First-principles data

RPBE//rev-vdW-DF2 run on the reaction CH3CH2OH* → CH3CH2O* + H* on Ru(0001) precovered with 1.3 PhEt per nm², 1.59 nm² cell, PhEt: ethylbenzene (remark: any barrier to entering the layer is left out) finished: transition-state energy referenced to the vapour-phase reactant = 1.04 eV
RPBE//rev-vdW-DF2 run on conversion of the ring species cyclo[CH2CH2CH2CH2CH2CH2]* to cyclo[CH2CH2CH2CH2CH2CH]* with release of H* onto Mo(321) finished: transition-state energy referenced to the vapour-phase reactant = 1.04 eV